Computed values

| crystal | case | method | remark | result |
|---|---|---|---|---|
| loss of one H atom from adsorbed CHNH to the surface, forming CNH* and H*, on Al-terminated Al3Ti(110) | - | rev-vdW-DF2 | not checked against measurements | reaction energy (each species adsorbed separately) 0.56 eV |
| freestanding (001)-oriented monoclinic HfO2 (P21/c) thin film with a thickness of 6 cation layers | HF uptake: 2 per 26 Å² per face | r2SCAN+rVV10 | not checked against measurements | surface energy (mean of both faces, relative to the crystal and free HF at 0 K) -0.69 J/m²; energy relative to the bulk monoclinic (P21/c) phase and free HF at 0 K -189.8 meV per cation; energy change from the bare film (per HF taken up, negative if favorable) -2.242 eV |